Calculated properties

F dopant at the O site of amorphous Ga-Zn-O with cation ratio Ga:Zn = 1:2, at an O site originally bonded to Ga at 1.85 Å, Zn at 2.01 Å, Zn at 2.01 Å, Zn at 2.10 Å; DFT-r2SCAN (remark: a learned potential made the glass; not checked against measurements; one site in one model; may include the glass's own relaxation); E_CBM - E(+1/-1): -0.27 eV
gaseous W(CO)5(py)⁻, doublet, anion of: pentacarbonyl(pyridine)tungsten; ωB97X-D3(BJ); zero-point vibrational energy (ZPVE): 3.492 eV
beta-Ga2O3 in C2/m, interstitial H next to interstitial O, net spin 0 μB at charge +1 and 1 μB at charge 0; DFT-HSE06 (remark: one charge is never the lowest (negative U)); ΔQ (+1/0): 5.15 amu^½ Å; largest shift in atomic position between the relaxed +1 and 0 charge states: 0.69 angstrom
VOCl₃ + H₂O₂ → VO(OOH)Cl₂ + HCl (gas-phase protonolysis); ωB97M-V//ωB97X-D3(BJ) (remark: this method missed its lab check on transition metals' reaction enthalpies); Δ_rH(298 K): -9.2 kJ/mol; reaction Gibbs free energy (T = 100 °C, p = 1 bar): -5.3 kJ/mol; reaction Gibbs free energy (T = 200 °C, p = 1 bar): -4.4 kJ/mol; reaction Gibbs free energy (T = 300 °C, p = 1 bar): -3.6 kJ/mol; reaction Gibbs free energy (T = 400 °C, p = 1 bar): -3.0 kJ/mol
HI on the (111) surface of rhodium precovered with 3.0 CH₂CHCH₂ species per nm², 1.01 nm² cell; rev-vdW-DF2 (remark: an adsorbed state may be short-lived); net atoms-in-molecules (AIM) charge of the adsorbate: 0.05 e; adsorbate-induced work function change: -0.07 eV; highest harmonic vibrational frequency of the adsorbate: 1627 1/cm
α-cristobalite SiO2(101) with 4.9 single silanols per nm², band of the Si-O stretch of OH bonded to Si (mixed with the motion of the slab's own bonds; the higher in wavenumber of 2 such; 2 modes per cell) at the reacting site after the step Ru(chd)(CO)3 → Ru(chd)(CO)2* + CO (chd = 1,3-cyclohexadiene), 1.6 nm² cell; rev-vdW-DF2 (remark: not checked against measurements; the product may have lower forms); IR intensity per cell with the field normal to the surface: 52 km/mol
pristine (110) face of NiAl, ordered monolayer of the carboxylic acid C12H24O2 (R-COOH → RCOO* + ½ H2, R = undecyl), 3.46 molecules per nm², 2 per cell; BEEF-vdW on rev-vdW-DF2 geometries (remark: not checked against measurements); energy change per molecule on reaction of the gas with the uncoated surface (negative if energy is released): -2.02 eV; bare-substrate work function: 4.89 eV
As₂Se₃ in C2/m, Ag on the As site (Ag_As), on the 4i site with 6 Se neighbours at a mean 2.68 Å; DD-RSH-CAM; Ag–Se nearest-neighbour bond length for charge -4: 2.63 angstrom; distance of the Ag atom from the lattice site, charge -4: 0.54 angstrom